We ran DFT (r2SCAN) on In5GaS8 in I-4 and found that its F_vib(50 K) is 30 meV/atom, its F_vib(100 K) is 25 meV/atom, its F_vib(200 K) is 3 meV/atom, its F_vib(298 K) is -30 meV/atom, its F_vib(600 K) is -172 meV/atom and its F_vib(1000 K) is -421 meV/atom. We ran r2SCAN+U on CaTi4O8 in P-1, triclinic and found that its F_vib(50 K) is 70 meV/atom, its F_vib(100 K) is 69 meV/atom, its F_vib(200 K) is 62 meV/atom, its F_vib(298 K) is 48 meV/atom, its F_vib(600 K) is -30 meV/atom and its F_vib(1000 K) is -189 meV/atom. We ran DFT (r2SCAN) on K2S2O5 in P2_1/m, monoclinic and found that its F_vib(50 K) is 71 meV/atom, its F_vib(100 K) is 67 meV/atom, its F_vib(200 K) is 51 meV/atom, its F_vib(298 K) is 28 meV/atom, its F_vib(600 K) is -80 meV/atom and its F_vib(1000 K) is -276 meV/atom. When FeHfSbO6 in P42nm is calculated with r2SCAN+U, the F_vib(50 K) is 70 meV/atom, the F_vib(100 K) is 69 meV/atom, the F_vib(200 K) is 61 meV/atom, the F_vib(298 K) is 46 meV/atom, the F_vib(600 K) is -36 meV/atom and the F_vib(1000 K) is -199 meV/atom. We ran r2SCAN+rVV10 on Tl2PtCl6 in Fm-3m, cubic and found that its F_vib(50 K) is 26 meV/atom, its F_vib(100 K) is 18 meV/atom, its F_vib(200 K) is -9 meV/atom, its F_vib(298 K) is -47 meV/atom, its F_vib(600 K) is -207 meV/atom and its F_vib(1000 K) is -479 meV/atom. When Sc6Ru7Al16 in Fm-3m, cubic is calculated with DFT (r2SCAN), the F_vib(50 K) is 44 meV/atom, the F_vib(100 K) is 42 meV/atom, the F_vib(200 K) is 29 meV/atom, the F_vib(298 K) is 8 meV/atom, the F_vib(600 K) is -100 meV/atom and the F_vib(1000 K) is -302 meV/atom. We ran DFT (r2SCAN) on Ti8C5 in R-3m, rhombohedral and found that its F_vib(50 K) is 74 meV/atom, its F_vib(100 K) is 73 meV/atom, its F_vib(200 K) is 68 meV/atom, its F_vib(298 K) is 55 meV/atom, its F_vib(600 K) is -18 meV/atom and its F_vib(1000 K) is -169 meV/atom. We ran DFT (r2SCAN) on BaCu(SeO3)2 in C2/c, monoclinic and found that its F_vib(50 K) is 61 meV/atom, its F_vib(100 K) is 58 meV/atom, its F_vib(200 K) is 44 meV/atom, its F_vib(298 K) is 21 meV/atom, its F_vib(600 K) is -84 meV/atom and its F_vib(1000 K) is -278 meV/atom. When LiBaMnO3 in Cmcm is calculated with r2SCAN+U, the F_vib(50 K) is 57 meV/atom, the F_vib(100 K) is 55 meV/atom, the F_vib(200 K) is 44 meV/atom, the F_vib(298 K) is 25 meV/atom, the F_vib(600 K) is -72 meV/atom and the F_vib(1000 K) is -258 meV/atom. We ran DFT (r2SCAN) on rock-salt YAs in Fm-3m, cubic and found that its F_vib(50 K) is 28 meV/atom, its F_vib(100 K) is 24 meV/atom, its F_vib(200 K) is 5 meV/atom, its F_vib(298 K) is -25 meV/atom, its F_vib(600 K) is -162 meV/atom and its F_vib(1000 K) is -404 meV/atom. When Mn2Sb2O7 in Fd-3m is calculated with r2SCAN+U, the F_vib(50 K) is 66 meV/atom, the F_vib(100 K) is 64 meV/atom, the F_vib(200 K) is 54 meV/atom, the F_vib(298 K) is 36 meV/atom, the F_vib(600 K) is -55 meV/atom and the F_vib(1000 K) is -231 meV/atom. We ran r2SCAN+rVV10 on NaMgSb in P4/nmm and found that its F_vib(50 K) is 26 meV/atom, its F_vib(100 K) is 21 meV/atom, its F_vib(200 K) is -1 meV/atom, its F_vib(298 K) is -35 meV/atom, its F_vib(600 K) is -181 meV/atom and its F_vib(1000 K) is -436 meV/atom. We ran DFT (r2SCAN) on Sc4Ge2O in I4/mmm, tetragonal and found that its F_vib(50 K) is 39 meV/atom, its F_vib(100 K) is 36 meV/atom, its F_vib(200 K) is 20 meV/atom, its F_vib(298 K) is -6 meV/atom, its F_vib(600 K) is -128 meV/atom and its F_vib(1000 K) is -347 meV/atom. We ran DFT (r2SCAN) on Sr4AlTaO8 in Cmmm, orthorhombic and found that its F_vib(50 K) is 59 meV/atom, its F_vib(100 K) is 57 meV/atom, its F_vib(200 K) is 46 meV/atom, its F_vib(298 K) is 27 meV/atom, its F_vib(600 K) is -68 meV/atom and its F_vib(1000 K) is -251 meV/atom. We ran DFT (r2SCAN) on Ti3Rh5 in Pbam, orthorhombic and found that its F_vib(50 K) is 32 meV/atom, its F_vib(100 K) is 29 meV/atom, its F_vib(200 K) is 12 meV/atom, its F_vib(298 K) is -15 meV/atom, its F_vib(600 K) is -144 meV/atom and its F_vib(1000 K) is -373 meV/atom. We ran r2SCAN+rVV10 on NaBa3TaS6 in R-3c, rhombohedral and found that its F_vib(50 K) is 30 meV/atom, its F_vib(100 K) is 26 meV/atom, its F_vib(200 K) is 6 meV/atom, its F_vib(298 K) is -25 meV/atom, its F_vib(600 K) is -163 meV/atom and its F_vib(1000 K) is -405 meV/atom.